Simulation summary

| Compound | Theory | Result |
|---|---|---|
| Fm-3m Na2O(111) on P42/mnm SnO2(100) | r2SCAN+rVV10 with HSE06 band edges | valence band offset E$_{v}$(Na$_{2}$O) − E$_{v}$(SnO$_{2}$) 2.60 eV; conduction band offset E$_{c}$(Na$_{2}$O) − E$_{c}$(SnO$_{2}$) 3.34 eV |
| F$\bar{4}$3m BN(110)/Pnna BiNbO$_{4}$(010) heterojunction | r2SCAN+rVV10 with HSE06 band edges | valence band offset E$_{v}$(BN) − E$_{v}$(BiNbO$_{4}$) -2.08 eV; conduction band offset E$_{c}$(BN) − E$_{c}$(BiNbO$_{4}$) -0.427 eV |